the gas-phase ion-pair formation e⁻ + LaCl3(AsH3) → LaCl3⁻ + AsH3⁺ + e⁻; B2GP-PLYP-D3(BJ)//ωB97X-D3(BJ) (remark: not checked against measurements); thermochemical threshold E$_{th}$(0 K): 8.93 eV
Ru$_{2}$Al$_{3}$ (space group I4/mmm, no. 139), migration of the O interstitial, direction of minimum diffusion coefficient: [001]; RPBE + harmonic transition-state theory on rescaled r2SCAN geometries and vibrations (remark: not checked against measurements); common logarithm of the diffusion constant in m² s⁻¹ at 100 °C: -35.7; common logarithm of the diffusion constant in m² s⁻¹ at 400 °C: -22.5; common logarithm of the diffusion constant in m² s⁻¹ at 800 °C: -16.3; activation energy for diffusion from the Arrhenius slope at 400 °C: 2.21 eV; log₁₀[D₀/(m² s⁻¹)] at 400 °C: -5.9
an adlayer of atomic N on Si-terminated C49-TiSi2(021) (axes a < c < b), 1.36 nm² cell; rev-vdW-DF2 (remark: the surface itself rearranges); Φ(θ = 9.6 nm⁻²): 4.45 eV; mean net charge per adsorbate from Bader analysis, coverage 9.6 per nm²: -2.06 e
WO$_{2}$Cl$_{2}$ + CH$_{4}$ → W(CH$_{3}$O)(OH)Cl$_{2}$ (addition, gas phase); ωB97X-D3(BJ); Hirshfeld charge of W in the first reactant: 0.78 e; d(H–C) of the reacting bond in the second reactant: 1.10 Å; Mayer bond order (MBO) of the reactive H–C bond in the second reactant: 1.00
Ti (space group P6$_{3}$/mmc, no. 194), Se solute atom at an Ti lattice site near the I2 SF on (0001); DFT-r2SCAN (remark: this method probably overstates the magnetism); μ(Se) at the nearest site to the fault plane: 0.00 μB
unsupported 8-cation-layer HfO$_{2}$ (100) slab cleaved from the tetragonal P42/nmc phase, planes indexed using lattice constants 3.6, 3.6, 5.2 Å, surface oxygen replaced by NH, 3 on each face of the 37 Å² cell; PBEsol on r2SCAN+rVV10 geometries (remark: not checked against measurements); parent bulk phase energy with the monoclinic (P21/c) bulk set to zero: 134.8 meV per cation
β-Ga$_{2}$O$_{3}$ (C2/m) containing Zr_Ga defects at 6.3×10²⁰ cm⁻³ (1.67% of all Ga sites), ordered array of neutral impurities, 6 nearest-neighbor O, pure host's r2SCAN lattice, spin-orbit coupling neglected; DFT-r2SCAN (remark: the same calculation in HSE06 missed its lab check); m$_{opt}$,a of the pristine host under rigid-band electron doping to the same carrier concentration: 0.398 m_e; optical (conductivity) effective mass of electrons in the b direction (undoped host, RBA, same carrier density): 0.391 m_e; Drude optical mass along a × b for the undoped host bands rigidly filled with the same number of conduction electrons: 0.382 m_e
NiSi (space group Pnma, no. 62), MnP-type, b < a < c, uniaxial strain perpendicular to (100), transverse lattice vectors fixed; DFT-PBEsol (remark: not checked against measurements; not well converged with the k-mesh, so an early peak may not be real); ideal strength under uniaxial strain (first maximum of the true stress): 30.2 GPa; engineering tensile strain at peak stress: 24 %
P42/nmc tetragonal ZrO$_{2}$, Mg on 3.12% of cation sites, compensating O vacancies on 1.56% of O sites, zero external stress, random alloy modelled by one Zr$_{31}$MgO$_{63}$ SQS; r2SCAN+rVV10 (remark: not checked against measurements); one third of the trace of the optical dielectric tensor: 5.03
NH$_{2}$/NH-terminated β-Si$_{3}$N$_{4}$(0001) (6.0 NH$_{2}$/nm², 6.0 NH/nm²), etch step (*N)2SiF2 + HCOOH(g) → (*N)SiF2(OCHO) + *NH (HCOOH breaking the Si-N back bond; once the site has reacted with 1 HF; the site also has a dative bond to *NH2), supercell cross-section 1.50 nm²; HSE06-D3(BJ)//r2SCAN+rVV10 (remark: not checked against measurements; other bonds change too); product energy relative to the separated reactants: -0.63 eV; net energy change from non-interacting reactants to product at the preferred site among those tested: -0.95 eV
isolated neutral Sn–Au atom pair, most stable electronic state found within the spin-unrestricted approach; scalar-relativistic r2SCAN; ⟨S^2⟩ at 0.9 Å separation: 0.75; ⟨S^2⟩ at 1 Å separation: 0.76; ⟨S^2⟩ at 1.1 Å separation: 0.76; ⟨S^2⟩ at 1.2 Å separation: 3.76; ⟨S^2⟩ at 1.3 Å separation: 3.76; ⟨S^2⟩ at 1.4 Å separation: 3.76
tetragonal (P42/nmc) HfO$_{2}$:Al,F with Al at a cation-site fraction of 3.12% and F at an anion-site fraction of 1.56%, zero external stress, random alloy modelled by one Hf$_{31}$AlO$_{63}$F SQS; DFT-r2SCAN (remark: not checked against measurements; the tetragonal cell is distorted, and is tetragonal only on average); shortest edge length of the pseudo-cubic unit cell: 5.061 Å; intermediate pseudocubic lattice constant: 5.082 Å; longest cell edge in the pseudocubic setting: 5.215 Å
Co/Ru(0001) (single adatom, 1 ML H in fcc hollows); RPBE (remark: the same calculation in r2SCAN+rVV10 missed its lab check on metal adatoms); E$_{ads}$ (vs. isolated atom, negative = bound): -2.523 eV
gas-phase reaction TiCl2(NH2)2 → TiCl2(NH2) + NH2; PBE0-D3(BJ); length of the Ti-N bond to the dissociating ligand before dissociation: 1.857 Å; total Wiberg-Mayer bond index to the leaving ligand: 1.16; relaxed force constant of the dissociating bond: 367 N/m; q$_{Bader}$(leaving ligand) in the reactant: -0.45 e; electronic dissociation energy to frozen fragments: 369 kJ/mol
isolated neutral Rb–Lu atom pair, putative electronic ground state; scalar-relativistic r2SCAN; energy of the highest occupied orbital at an internuclear distance of 0.8 Å: -3.86 eV; energy of the highest occupied orbital at an internuclear distance of 0.9 Å: -4.09 eV; energy of the highest occupied orbital at an internuclear distance of 1 Å: -3.94 eV; energy of the highest occupied orbital at an internuclear distance of 1.1 Å: -3.69 eV; energy of the highest occupied orbital at an internuclear distance of 1.2 Å: -3.96 eV; energy of the highest occupied orbital at an internuclear distance of 1.3 Å: -3.19 eV
amorphous InGaO_x (In/Ga = 1/1), O atom (neighbours Ga at 1.87 Å (which has 4 O), Ga at 1.94 Å (5 O), In at 2.23 Å (7 O), In at 2.29 Å (6 O)), no defects, quench #4; HSE06 ΔSCF on r2SCAN geometries (remark: not checked against measurements; a learned potential made the glass); ΔBE(O 1s) relative to the O mean in the defect-free film: 1.04 eV